Crystal  Space group  Case  Functional  Result
hexagonal Y3MnAl3SiGe  P-6  -  DFT (PBEsol)  crystal density 4.922 g/cc; avg. NN distance rNN 2.709 Å; cell parameter a 6.857 Å; unit cell dimension c 4.170 Å; mean Si–neighbor distance (9 nearest neighbors) 2.848 Å; mean Ge–neighbor distance (9 nearest neighbors) 2.866 Å
Cu3Au-type NbIr3  -  -  r2SCAN meta-GGA  N(E) within ~0.4 eV of EF 0.384 states/eV per atom
monoclinic In3Ga3PAs5  Cm  substitutional Al impurity at the Ga site (site 2 of 3), site fraction 1/9  r²SCAN+SOC  calculated largest eigenvalue gap in the neighborhood of the Fermi level 0.489 eV; calculated HOMO-LUMO gap 0.489 eV
orthorhombic Ba3SiO  Pnma  neutral vacant Si site, 40 atoms per supercell, pure elements as reference  r2SCAN meta-GGA  defect formation energy 2.52 eV